{"formula": "hydrogen interstitial (H_i) in a-In-Al-Zn-O with In:Al:Zn = 3:1:2", "case": "charge -1, as a hydroxyl whose O is bonded to In at 2.17 Å, In at 2.19 Å, with the next O 1.75 Å from H", "xc": "r2SCAN", "remark": "a learned potential made the glass; this method's wavenumbers just missed their lab check", "harmonic O-H stretching frequency [cm⁻¹]": 3257, "O–H distance [Å]": 0.987, "QTAIM charge of H [e]": 0.59}
{"formula": "interstitial hydrogen in amorphous indium hafnium oxide (In:Hf = 5:1)", "case": "charge -1, as a hydroxyl whose O is bonded to In at 2.14 Å, Hf at 2.27 Å, In at 2.38 Å, with the next O 1.6 Å from H", "xc": "r2SCAN", "remark": "a learned potential made the glass; this method's wavenumbers just missed their lab check", "harmonic O-H stretching frequency [cm⁻¹]": 3031, "O–H distance [Å]": 0.999, "QTAIM charge of H [e]": 0.61}